Simulation summary

With MVS, we obtain for Cl on the F site in RhBaF₆ in R3̄m (1 in 18) a net magnetic moment of the simulation cell (spin only) of 2.997 Bohr magnetons and a max. atomic spin moment m_s of 0.704 Bohr magnetons. With GGA-PBEsol, we obtain for a neutral S vacancy defect in ordered ZnS₀.₂₅Te₀.₇₅ in R3m (32-atom cell, from the pure elements) a formation enthalpy of 3.11 eV. With r2SCAN+D3(BJ), we obtain for Zn on the W site in huanzalaite (WMgO₄) (1 in 4) a net magnetic moment of the simulation cell (spin only) of 4 Bohr magnetons and a max. atomic spin moment m_s of 0.929 Bohr magnetons. Calculations on ZnCaCl₄ in I4₁/a with PBEsol+D3(BJ) (remark: doubtful) yield a conduction-band effective mass of 0.44 m_0. Calculations on GaCuHf₂ in Fm3̄m with r2SCAN-L (remark: doubtful: it includes the strain energy of another functional's geometry) yield a formation energy of -0.27 eV per atom. Calculations on Sc₅CSe₄ in I4/m with HSE yield an electronic DOS in a window of about ±0.4 eV centered on the Fermi energy of 0.388 states/eV per atom. Calculations on a sheet of GeBi2S4 in R-3m (1 layer) with rVV10 yield an orientationally averaged effective hole mass (harmonic average) of 0.991 m_0. Calculations on a (100) slab of ordered In₀.₅Ga₀.₅N (about 8 Å thick ({11-20} on the underlying hexagonal axes), with Al for the outermost In) with GGA-PBEsol yield a mean nearest-neighbor separation of 1.921 Å, a thickness between the outermost atoms of 6.742 Å and a nearest-neighbor distance between a substituted site and the rest of the film of 1.806 Å. With HSE, we obtain for a neutral Pb-on-Ti antisite in Pb3Ti2SnO9 in Pmm2 (30-atom cell, from the pure elements) (remark: doubtful: it includes the strain energy of another functional's geometry) a formation enthalpy of 8.22 eV. Calculations on a neutral F interstitial in PdTl2F5 in P4/mmm (32-atom cell, from the pure elements) with SevenNet-l3i5 (machine-learned potential) yield a formation enthalpy of -1.84 eV. With r2SCAN+D3(BJ)-ATM, we obtain for a two-dimensional (2D) nanosheet of CuC₄N₂H₄Cl₂ in C2/m (2 layers) a cleavage energy of 0.30 J/m^2. Calculations on Ir₂O₂F₃ in C2/c with SevenNet-0 (machine-learned potential) yield a lowest optical-branch frequency at the BZ center (negative for an imaginary mode) of 78.70 cm-1. With GGA-PBEsol, we obtain for a neutral native Ag interstitial in Ag₇Pd₂Ba₃ in C2/m (36-atom cell, from the pure elements) (remark: doubtful) a formation enthalpy of 1.71 eV. Calculations on Cu3Au-type SnPd₃ with GGA-PBEsol yield an a-axis length of 3.974 Å, a ρ_calc of 11.59 g/cm³, a mean nearest-neighbor separation of 2.810 Å and a separation of the closest pair of atoms of 2.810 Å. Experiment gives it a = 3.97 Å (cubic (fcc)). With r2SCAN+rVV10, we obtain for Sn on the Ir site in IrSr₄O₆ in R3̄c (1 in 4) an energy of substitution of -2.71 eV. With optB88-vdW, we obtain for Au on the Ni site (site 2 of 2) in kagome-staircase V₂Ni₃O₈ (1 in 6) (remark: doubtful: the moment doesn't fit the electron count, so bands are partly filled on this k-mesh) a net magnetic moment of the simulation cell (spin only) of 10.5 Bohr magnetons and a max. atomic spin moment m_s of 1.524 Bohr magnetons. Calculations on a neutral K-on-Rb antisite in RbKPdBr4 in Pmmm (28-atom cell, from the pure elements) with GGA-PBEsol yield a formation enthalpy of 0.07 eV. Calculations on a neutral Si vacancy defect (site 2 of 5) in Ti₇WSi₅Ge₃ in Pm (32-atom cell, from the pure elements) with r²SCAN (remark: doubtful: it includes the strain energy of another functional's geometry) yield a formation enthalpy of 1.80 eV. With GGA-PBEsol, we obtain for the NbNiO₄(110) surface in I4₁md (9.3 Å film) a total magnetic moment per atom of 0.17 Bohr magnetons per atom. Calculations on a two-dimensional (2D) nanosheet of ordered Cd₀.₅Hg₀.₅Te in P2₁/c (1 layer) with DFT-LDA yield an E_vac − E_CBM of 4.05 eV. With TPSS, we obtain for Al₃Ru in P4₂/mnm (remark: doubtful: the gap is so narrow that the bands may be crossed or inverted) a theoretical direct band gap of 0.741 eV. With GGA-PBEsol, we obtain for Pt on the Mn site in MnLi₂F₅ in C2/c (1 in 4) a theoretical widest DOS gap near the Fermi level E_F of 0.959 eV and a theoretical HOMO-LUMO gap of 0.959 eV. With GGA-PBEsol, we obtain for the (10-10) surface of Po in R-3m (5.5 Å film) a work function of 3.92 eV. Calculations on ScAlN2 in P-4m2 with optB86b-vdW yield a K_0 of 166 GPa.